Simulation summary

## Cu2MgSnTe4(110) slab (I-4), terminated by a half-occupied layer of Te, with CuMg beneath, from the bulk band edges
DFT-HSE06 results
valence band maximum below the vacuum level: 5.73 eV

## Pr2Be2GeO7 (P-421m), (201) surface, ending in half a plane of O over half a plane of O and O, from the bulk band edges
DFT-HSE06 results
remark: 4f levels left out
valence band maximum below the vacuum level: 7.05 eV

## KNd2CuS4(001) slab (Cmcm), terminated by a half-occupied layer of KCuS, with S beneath, from the bulk band edges
DFT-r2SCAN results
remark: 4f levels left out
valence band maximum below the vacuum level: 4.82 eV

## Ag2VF6(001) slab (P42/mnm), Ag-terminated, with 2 F beneath, from the bulk band edges
DFT-HSE06 results
valence band maximum below the vacuum level: 7.01 eV

## Tl2CO3 (C2/m), (100) surface, ending in Tl over Tl and CO3, from the bulk band edges
r2SCAN+rVV10 results
valence band maximum below the vacuum level: 5.38 eV

## Na6(PO4)2·H2O(001) slab (C2/c), O-terminated, with Na beneath, from the bulk band edges
DFT-r2SCAN results
valence band maximum below the vacuum level: 5.69 eV

## Rb2ZnI4(010) slab (P21/m), I-terminated, with Rb2ZnI2 beneath, from the bulk band edges
r2SCAN+rVV10 results
valence band maximum below the vacuum level: 6.24 eV

## defect chalcopyrite CdGa2Te4(001) slab (I-4), terminated by a half-occupied layer of Ga, with 2 Te beneath, from the bulk band edges
DFT-HSE06 results
valence band maximum below the vacuum level: 5.46 eV

## MgBe2N2(10-12) slab (P-3m1), N-terminated, with Be beneath, from the bulk band edges
DFT-r2SCAN results
valence band maximum below the vacuum level: 5.07 eV

## Sc2S3(10-11) slab (R-3), terminated by a half-occupied layer of Sc, with S and S beneath, from the bulk band edges
DFT-r2SCAN results
valence band maximum below the vacuum level: 5.86 eV

## GeAs2Te4 (R-3m), (10-110) surface, ending in Te over As, from the bulk band edges
r2SCAN+rVV10 results
valence band maximum below the vacuum level: 4.55 eV

## RuPSe(010) slab (P21/c), PSe-terminated, with Ru beneath, from the bulk band edges
DFT-r2SCAN results
valence band maximum below the vacuum level: 5.03 eV

## K4MgW3O12 (P-1), (001) surface, ending in half a plane of K over O, from the bulk band edges
DFT-r2SCAN results
valence band maximum below the vacuum level: 5.96 eV

## LiB6C (Amm2), (010) surface, ending in Li over 2 B, from the bulk band edges
DFT-HSE06 results
valence band maximum below the vacuum level: 5.36 eV

## In2TeS4(100) slab (I4/m), terminated by 2 S, with In2Te beneath, from the bulk band edges
DFT-HSE06 results
valence band maximum below the vacuum level: 6.82 eV

## La6FeGe2S14 (P3), (10-10) surface, ending in S over S, La, GeS, LaS, S, La, S, S and Fe, from the bulk band edges
DFT-r2SCAN results
valence band maximum below the vacuum level: 4.98 eV

## Zr2Ni2GaBi (I-42d), (101) surface, ending in ZrBi over Ni and ZrGa, from the bulk band edges
DFT-HSE06 results
valence band maximum below the vacuum level: 4.35 eV

## NaHSO4·H2O(010) slab (Cc), terminated by O (out of HO), with H (out of HO) and H beneath, from the bulk band edges
DFT-r2SCAN results
valence band maximum below the vacuum level: 7.83 eV

## Bi2(SO4)3(0001) slab (R-3), BiO3-terminated, with S3O3 beneath, from the bulk band edges
DFT-r2SCAN results
valence band maximum below the vacuum level: 7.82 eV

## SiC (P3m1), (11-20) surface, ending in SiC over SiC, from the bulk band edges
DFT-HSE06 results
valence band maximum below the vacuum level: 6.45 eV
expt.: SiC (phase not stated): ionisation energy = 6.46 eV (p-type; sum of electron affinity and band gap)

## Bi2PdO4 (P4/ncc), (001) surface, ending in PdO4 over 4 Bi, from the bulk band edges
DFT-HSE06 results
valence band maximum below the vacuum level: 4.88 eV

## Mg4Se3S(110) slab (Pmn21), MgSe-terminated, with MgSe and MgSe beneath, from the bulk band edges
r2SCAN+rVV10 results
valence band maximum below the vacuum level: 6.61 eV

## olivine FePO4 (Pnma), (010) surface, ending in O over FePO2, from the bulk band edges
r2SCAN+U results
valence band maximum below the vacuum level: 8.71 eV

## Lu2O2(O2) (C2/m), (001) slab, O-terminated, with Lu beneath, from the bulk band edges
DFT-r2SCAN results
valence band maximum below the vacuum level: 5.84 eV

## SrCu2GeS4(10-10) slab (P3221), terminated by a half-occupied layer of S, with S and Cu beneath, from the bulk band edges
DFT-HSE06 results
valence band maximum below the vacuum level: 5.63 eV

## SnGe2Si(101) slab (I-42d), Sn-terminated, with Ge beneath, from the bulk band edges
DFT-r2SCAN results
valence band maximum below the vacuum level: 4.33 eV

## Cu(NH3)2Br(010) slab (C2/c), terminated by 2 H, with H2Br beneath, from the bulk band edges
r2SCAN+rVV10 results
valence band maximum below the vacuum level: 3.88 eV

## Ag2AsOF5(110) slab (Imm2), F-terminated, with Ag beneath, from the bulk band edges
DFT-HSE06 results
valence band maximum below the vacuum level: 7.85 eV

## Al2(CN2)3(01-12) slab (R-3c), N-terminated, with C beneath, from the bulk band edges
DFT-HSE06 results
valence band maximum below the vacuum level: 7.62 eV

## FePtSbO6(10-10) slab (P-31c), terminated by a half-occupied layer of Fe2O4, with PtSbO4 beneath, from the bulk band edges
DFT-HSE06 results
valence band maximum below the vacuum level: 7.35 eV

## Sr4OCl6 (P63mc), (21-30) surface, ending in Cl over Cl (out of SrOCl), Cl, half a plane of Sr, Sr, 2 Cl, half a plane of Sr, SrO (out of SrOCl) and Cl, from the bulk band edges
DFT-HSE06 results
valence band maximum below the vacuum level: 7.35 eV

## Ba7Fe(BO3)6(100) slab (P-1), B-terminated, with O beneath, from the bulk band edges
DFT-HSE06 results
valence band maximum below the vacuum level: 5.43 eV